a cluster of 3 Al atoms on α-cristobalite SiO2(101) terminated by 2.4 OSi(CH3)3 and 2.4 OH groups per square nanometer (most stable configuration found, no reaction with the surface) was studied in r2SCAN+rVV10 (remark: this method missed its lab check; may include a change of the surface itself; an atom lies within the surface; rests on an intact structure that is metastable against reacting with the surface), where its ΔE per atom relative to bulk metal equals 2.12 eV and its mean adsorption energy per atom relative to free atoms (positive = exothermic) equals 1.62 eV. a supported Ti_4 cluster on bare m-HfO2(-111) (most stable configuration found, no reaction with the surface) was studied in rev-vdW-DF2 (remark: the same calculation in r2SCAN+rVV10 missed its lab check), where its ΔE per atom relative to bulk metal equals 1.30 eV and its mean adsorption energy per atom relative to free atoms (positive = exothermic) equals 4.08 eV.